First-principles data

Within r²SCAN+rVV10, BiAsS3 [P21/c] is found to have an E_coh per atom of 3.27 eV/atom.
rhombohedral barium zirconium tin oxide BaZrSnO5 [R-3m, No. 166] was studied in DFT (r2SCAN), where its E_coh per atom equals 6.05 eV/atom.
Within DFT (r2SCAN), HfRu5Cu2 [P3] (no spin) is found to have an E_coh per atom of 5.76 eV/atom and a Fermi-level density of states of 0.638 per eV per atom.